Q: What does DFT (r2SCAN) give for Hf3ZrN4 [Pm-3m]?
A: The bulk modulus is 278 GPa.

Task: estimate the r²SCAN+U+rVV10 result for LiMnCl3 [C2/m].
Answer: bulk modulus 29 GPa

Task: estimate the DFT (r2SCAN) result for ScInS3 [Cmc21].
Answer: bulk modulus 29 GPa

Task: estimate the DFT (r2SCAN) result for PrCuCd [P-62m].
Answer: bulk modulus 68 GPa

Task: estimate the DFT (r2SCAN) result for ScZr2Si2 [P4/mbm].
Answer: bulk modulus 125 GPa

Task: estimate the DFT (r2SCAN) result for ZrTi5C6 [C2/m].
Answer: bulk modulus 254 GPa

Task: estimate the DFT (r2SCAN) result for MnCoGe4 [I4/m].
Answer: bulk modulus 100 GPa

Q: What does DFT (r2SCAN) give for Sc3RuSi3 [C2/m]?
A: The bulk modulus is 122 GPa.

Q: What does DFT (r2SCAN) give for TbCoB [P4/nmm]?
A: The bulk modulus is 93 GPa.

Task: estimate the DFT (r2SCAN) result for YCu3Te3 [R-3].
Answer: bulk modulus 52 GPa

Task: estimate the DFT (r2SCAN) result for dinickel nitride [P4/mmm].
Answer: bulk modulus 248 GPa

Task: estimate the DFT (r2SCAN) result for Nb3Mo3SnGe [R3].
Answer: bulk modulus 210 GPa